Calculations on titanium nitride [Fm-3m, no. 225] (under [110] uniaxial tensile stress) with r2SCAN (remark: past the first instability in r2SCAN) yield a bond distance r_Ti–N (bond with the largest elongation, ε_tensile = 30%) of 2.412 Å, a bond distance r_Ti–N (bond with the largest elongation, ε_tensile = 32.5%) of 2.443 Å, a bond distance r_Ti–N (bond with the largest elongation, ε_tensile = 35%) of 2.474 Å, a bond distance r_Ti–N (bond with the largest elongation, ε_tensile = 37.5%) of 2.506 Å, a bond distance r_Ti–N (bond with the largest elongation, ε_tensile = 40%) of 2.539 Å and a bond distance r_Ti–N (bond with the largest elongation, ε_tensile = 42.5%) of 2.572 Å.

Calculations on the aqueous cleavage of the Ge-Si bond of Ge(SiH3)(OH)2-SiH3 (a cluster model of SiGe) by H3PO4 (3 further explicit waters, etchant at 1 mol/L, an alternative to the lowest path found, direct path with no adduct) with PBE0-D3(BJ)/SMD//B3LYP-D4 (remark: this method missed its lab check; ωB97M-V's barriers for Ge and SiGe are far above those from measured etch rates) yield an activation free energy at 25 °C (largest rise from the reactants or any earlier minimum) of 150.4 kJ mol⁻¹.

With RPBE ΔSCF on r²SCAN+rVV10 geometries, we obtain for a Mo atom (in Cl2Mo; bonded to 2 Cl, and to 4 Ru of the surface) of the adsorbed product of the step MoCl3* → MoCl2* + Cl* (earlier: MoCl5 dissociates at its bond to Cl, then the fragment gives Cl to the face) on clean Ru(0001) (adsorbate coverage of 0.99 per nm²) (remark: its lab check passed, but had no case like this; its calibration, in a metal, may not carry over; the product may have lower forms; less sure for a transition metal in a compound) a binding energy of the Mo 3d5/2 photoemission line (zero at the Fermi level, calibrated using one measured line) of 228.03 eV.

Calculations on H at an interstitial site in titanium diboride [P6/mmm, no. 191] (most favorable position, H surrounded by 1 B and 3 Ti atoms) with r2SCAN yield a shortest H-B interatomic distance of 1.41 Å, a shortest H-Ti interatomic distance of 1.80 Å and a d(H–nearest ideal B site) of 1.38 Å.

Calculations on an O atom (bonded to 2 Si at 1.62 to 1.69 Å and 1 Hf at 2.40 Å; 2.5 Å from the defect's centre; 0.8 Å into the amorphous SiO2 from the interface) at an O vacancy with added F (charge +1; 0.1 Å into the amorphous HfO2 from the interface) in a stack of amorphous HfO2 on an amorphous SiO2 substrate with PBEsol ΔSCF on HSE06 geometries (remark: atoms' shifts narrowly missed their lab check; one small model of the interface; includes this model's interface dipole) yield an O 1s CLS vs. mean BE inside defect-free a-HfO2 of 2.85 eV, a ΔE_init(O 1s) relative to the mean binding energy inside defect-free a-HfO2 of 1.55 eV and a final-state contribution to the O 1s core-level shift relative to the mean line inside defect-free amorphous HfO2 of 1.30 eV.

Calculations on Ni_4 cluster on the clean W-terminated WC(0001) surface (lowest-energy isomer identified, without surface reaction) with r²SCAN+rVV10 (remark: this method missed its lab check) yield a binding energy per atom relative to isolated adatoms (positive = bound) of 0.19 eV, a detachment energy of one atom to an isolated adatom of 0.22 eV, an excess energy per atom relative to the bulk metal of 0.11 eV, an average binding energy per atom of the supported cluster, free-atom reference (positive = bound) of 4.74 eV and an energy cost of dividing into two surface-bound clusters with 2 and 2 atoms of 0.52 eV.

With harmonic transition-state theory on RPBE//rev-vdW-DF2, we obtain for the reaction AlH3(N(CH3)3)* → AlH2(N(CH3)3)* + H* on Al/Ni-terminated NiAl(110) precovered with 3.2 CH2CHCH2 per nm² (slab cell with a surface area of 0.94 nm²) (remark: may be too fast, as any rise to the separated fragments isn't counted) a log10(kf/s⁻¹) at 200 °C of 11.1, a log10(kf/s⁻¹) at 300 °C of 11.4, a log10(kf/s⁻¹) at 400 °C of 11.7 and a log10 of the probability of reaction per impinging gas molecule at 300 °C, provided the layer does not block it of -6.3.

Calculations on thermal ALD of MoSi2 on Si-terminated tetragonal MoSi2(112) using MoCl5 and then SiH3N(CH3)2 (doses: 10 Pa for 2 s then 100 Pa for 10 s, with 5 s purges) with a mean-field microkinetic model on RPBE//rev-vdW-DF2 (worse than guessing on published processes) (remark: this model missed its lab check; some by-products' volatility is assumed; saturation is unsure, as dense layers rebuild the surface; no growth of MoSi2, with solid MoCl2 favoured; that may be false, as this functional puts deposition too far uphill) yield a net growth per cycle (GPC) of Mo at 100 °C of -0.011 atoms/nm² and a net growth per cycle (GPC) of Si at 100 °C of -0.023 atoms/nm².